{"formula": "TiN(100) (clean surface)", "case": "reaction Ru(EtCp)2 → C14H17Ru* + H* (by C-H scission, on the surface's metal atoms; Ru(EtCp)2 = bis(ethylcyclopentadienyl)ruthenium) at a full inhibitor layer of 1,3-dimethylimidazol-2-ylidene (bound by IMe → C5H7N2* + ½ H2; 3.4 per nm²), 1.78 nm² supercell, gas pressure 10 Pa", "xc": "transition-state theory on r2SCAN+rVV10", "remark": "not checked against measurements; other bonds change too; with estimated vibrations", "decadic logarithm of the reverse reaction rate constant, k in s⁻¹, at 250 °C": 4.2}
{"formula": "clean W(110) surface", "case": "reaction HfCl4 → HfCl3* + Cl* at a full inhibitor layer of methanethiol (bound by MeSH → CH3S* + ½ H2; 8.1 per nm²), 1.48 nm² supercell, gas pressure 10 Pa", "xc": "transition-state theory on optB88-vdW//r2SCAN+rVV10", "remark": "not checked against measurements; a product has no bond to the surface, and might desorb; other bonds change too; the inhibitors move aside, over an unknown barrier; with estimated vibrations", "decadic logarithm of the reverse reaction rate constant, k in s⁻¹, at 250 °C": 12.2}